DFT results

NaTiO(BO3) in Pnma by DFT-r2SCAN => density 3.19 g/cm³, energy above competing phases 87 meV/atom, cohesive energy 6.06 eV/atom
Ni2NbIn in Fm-3m by DFT-r2SCAN => density 9.33 g/cm³, energy above competing phases 51 meV/atom, cohesive energy 4.74 eV/atom, states at Fermi level 0.54 per eV per atom
MnFe3Si8 in P4/mmm by DFT-r2SCAN => density 5.00 g/cm³, energy above competing phases 67 meV/atom, cohesive energy 4.75 eV/atom, states at Fermi level 0.34 per eV per atom
Fe53P in R32 by DFT-r2SCAN => density 7.55 g/cm³, energy above competing phases 142 meV/atom, cohesive energy 4.52 eV/atom, states at Fermi level 0.53 per eV per atom
TlSbTe2 in R-3m by DFT-r2SCAN => density 7.05 g/cm³, energy above competing phases -22 meV/atom, cohesive energy 2.54 eV/atom; vs expt.: density 7.26 g/cm³
NbMo in Pm-3m by DFT-r2SCAN => density 9.40 g/cm³, energy above competing phases -2 meV/atom, cohesive energy 6.14 eV/atom, states at Fermi level 0.55 per eV per atom
Sc2GeSe4 in Fd-3m by r2SCAN+rVV10 => density 4.45 g/cm³, energy above competing phases 87 meV/atom, cohesive energy 4.71 eV/atom
AgIn12V3O28 in P1 by DFT-r2SCAN => density 6.63 g/cm³, energy above competing phases 104 meV/atom, cohesive energy 4.63 eV/atom
Ag8Al8PoS15 in C2 by DFT-r2SCAN => density 4.21 g/cm³, cohesive energy 3.91 eV/atom
Sr3Fe2O7 in I4/mmm by r2SCAN+U => density 5.41 g/cm³, states at Fermi level 0.092 per eV per atom
ZnGaAsS in R3m by DFT-r2SCAN => density 4.72 g/cm³, energy above competing phases 41 meV/atom, cohesive energy 3.20 eV/atom
BaAg2SnS4 in I222 by DFT-r2SCAN => density 4.90 g/cm³, energy above competing phases -45 meV/atom, cohesive energy 3.77 eV/atom; vs expt.: density 4.99 g/cm³ (orthorhombic, single crystal, X-ray density)
InNb3O9 in C2/c by DFT-r2SCAN => density 3.67 g/cm³, energy above competing phases 156 meV/atom, cohesive energy 6.19 eV/atom
Zr9Co7In14 in Fm-3m by r2SCAN+rVV10 => density 8.16 g/cm³, energy above competing phases 22 meV/atom, cohesive energy 4.55 eV/atom, states at Fermi level 0.26 per eV per atom
SrLa2Cu6 in P6/mmm by DFT (LDA) => density 7.09 g/cm³, energy above competing phases 33 meV/atom, states at Fermi level 0.61 per eV per atom
orthorhombic GdInO3 by DFT-r2SCAN => density 8.05 g/cm³, energy above competing phases 26 meV/atom, cohesive energy 5.75 eV/atom